Simulation summary

LaAgOS [#156], -0.8% (0001) biaxial strain by PBE -> E(ε) − E(0) 2.225 meV atom⁻¹, average in-plane stress (σxx + σyy)/2 (tensile > 0) -1.901 GPa
PdCrO2 [#12], -1.5% (010) biaxial strain by MACE-MPA-0 (machine-learned potential) -> E(ε) − E(0) 5.202 meV atom⁻¹, average in-plane stress (σxx + σyy)/2 (tensile > 0) -4.743 GPa
hexagonal ZnS, -1% (0001) biaxial strain by Stillinger-Weber (force field) -> E(ε) − E(0) 1.460 meV atom⁻¹, average in-plane stress (σxx + σyy)/2 (tensile > 0) -1.243 GPa
4H-SiC, +0.8% (0001) biaxial strain by PBE -> E(ε) − E(0) 2.348 meV atom⁻¹, average in-plane stress (σxx + σyy)/2 (tensile > 0) 4.493 GPa